Calculated properties

With r²SCAN, we obtain for YNiSi₃ [#107] a formation energy of -0.61 eV per atom.